First-principles data

Compound & Space group & Case & Functional & Result \\
\hline
orthorhombic Fe₄Ge₂Zr & Pnnm, #58 & - & PBEsol+DMFT at 600 K with a fixed double counting, paramagnetic & DMFT spectral gap in the paramagnetic state 0.0 eV; effective mass enhancement from dynamical mean-field theory 3.60; electronic specific heat coefficient γ per formula unit from dynamical mean-field theory 190.2 mJ/(mol K²); maximum instantaneous local moment along a single axis (DMFT) 2.25 Bohr magnetons; largest screened local moment along one axis from paramagnetic DMFT 1.60 Bohr magnetons \\
orthorhombic Cl₂CrSe₂V & Pmm2, #25 & start: HSE06 & spin-polarised G0W0 from HSE06 & HSE06+G0W0 offset of the lowest empty d level above the conduction band minimum 0.00 eV \\